Calculated properties

* rhombohedral Hf2ZrN2 (R3m): DFT-PBEsol ρ(300 K) 99 uOhm cm
* tetragonal ScZr3Ge2 (P-4m2): DFT-PBEsol ρ(300 K) 60 uOhm cm
* rhombohedral MgSc2O (R-3m): DFT-PBEsol ρ(300 K) 49 uOhm cm
* orthorhombic Pd3Cd (Pmm2): DFT-PBEsol ρ(300 K) 11 uOhm cm
* trigonal SrMgAu2Si2 (P-3m1): DFT-PBEsol ρ(300 K) 31 uOhm cm
* orthorhombic VTaP2 (Pmc21): DFT-r2SCAN ρ(300 K) 71 uOhm cm
* tetragonal TaNbPd (P4/nmm): DFT-PBEsol ρ(300 K) 19 uOhm cm
* tetragonal Y4RuZn3 (P4/mmm): DFT-PBEsol ρ(300 K) 55 uOhm cm